{"compound": "Na3BaSr2Sb3", "space_group": "Amm2", "method": "r2SCAN+rVV10", "shear modulus of elasticity [GPa]": 23.2, "Young's modulus [GPa]": 55.9, "Poisson coefficient": 0.20, "ρ [g/cc]": 4.23, "bulk modulus [GPa]": 31.3, "elastic anisotropy index Aᵁ": 0.10}
{"compound": "Tl₂YPuO₆", "space_group": "Fm3̄m, cubic", "method": "HSE06", "calculated band-gap energy [eV]": 1.71}
{"compound": "MoAlB MAB phase", "method": "r²SCAN", "reflectance at a wavelength of 450 nm [%]": 50, "reflectance at a wavelength of 550 nm [%]": 45, "reflectance at a wavelength of 633 nm [%]": 42, "reflectance at a wavelength of 650 nm [%]": 42}
{"compound": "C₁₃H₁₈N₈", "space_group": "P1̄, triclinic", "method": "r2SCAN+rVV10", "energy above the hull (EAH) [meV per atom]": 164, "crystal binding energy relative to isolated atoms [eV atom⁻¹]": 4.70, "ρ [g/cc]": 1.43}
{"compound": "YAuGe", "space_group": "P6₃mc, hexagonal", "method": "r²SCAN", "heat of formation [eV atom⁻¹]": -0.92}
{"compound": "RbNaCdSe₂", "space_group": "P3m1, trigonal", "method": "HSE06", "calculated direct band gap [eV]": 1.64, "calculated SOC-corrected band gap [eV]": 1.51, "calculated smallest same-k valence-to-conduction gap with SOC [eV]": 1.51}
{"compound": "Ra₂CaRuO₆", "space_group": "Fm3̄m, cubic", "method": "r²SCAN", "interband ε2 at 3 eV": 5.9, "interband ε2 at 5 eV": 0.13}
{"compound": "SrLa₂Pt₂", "space_group": "P4/mbm, tetragonal", "method": "r²SCAN", "dNN(La–Pt) [Å]": 3.16, "dNN(Sr–Pt) [Å]": 3.18}
{"compound": "Y₅Ge₃C", "space_group": "P6₃/mcm, hexagonal", "method": "r²SCAN", "density of states at the Fermi energy [per eV per atom]": 0.70}
{"compound": "PuSF", "space_group": "P4/nmm, tetragonal", "method": "r²SCAN", "total solar absorptance of an opaque surface [%]": 80, "daylight transmittance of a 10 nm film [%]": 83, "spectral width of the hyperbolic regime [eV]": 0.00, "interband ε2 averaged over 800–2500 nm": 4.6}
{"compound": "Bi2NiRuO6", "space_group": "P21/c", "method": "r2SCAN+U", "dNN(Ru–O) [Å]": 1.95, "dNN(Ni–O) [Å]": 2.06, "dNN(Bi–O) [Å]": 2.26}
{"compound": "Sc₁₀Sn₃Te₃", "space_group": "P6̄2m, hexagonal", "method": "r²SCAN", "electric field gradient Vzz at Sn [×10²¹ V/m²]": 8.91, "η of the EFG at Sn": 0.41, "electric field gradient Vzz at Te [×10²¹ V/m²]": 3.05, "η of the EFG at Te": 0.46}
{"compound": "PbCdNiO₄", "space_group": "Imma, orthorhombic", "method": "r2SCAN+U", "dNN(Ni–O) [Å]": 2.10, "dNN(Pb–O) [Å]": 2.14, "dNN(Cd–O) [Å]": 2.18}
{"compound": "Sr2FeN2", "space_group": "C2/m", "method": "r2SCAN shifted to the HSE06 gap", "refractive index along the b axis at 589 nm": 2.86, "n at 589 nm along the indicatrix axis 21° from the crystallographic c axis": 3.07, "n(589 nm) at 54° from the a axis": 3.21}
{"compound": "Cs₃Rb₂InBr₆", "space_group": "C2/m, monoclinic", "method": "r2SCAN+rVV10", "Bader partial charge averaged over Cs sites [e]": 0.83, "Bader partial charge averaged over Rb sites [e]": 0.84, "Bader partial charge averaged over In sites [e]": 0.72, "Bader partial charge averaged over Br sites [e]": -0.81}
{"compound": "RhPt₃In", "space_group": "Cmcm, orthorhombic", "method": "r²SCAN", "Rh-4d N(EF) per eV per Rh atom": 1.15, "Pt-5d N(EF) per eV per Pt atom": 0.65, "In-5s N(EF) per eV per In atom": 0.065, "In-5p N(EF) per eV per In atom": 0.11}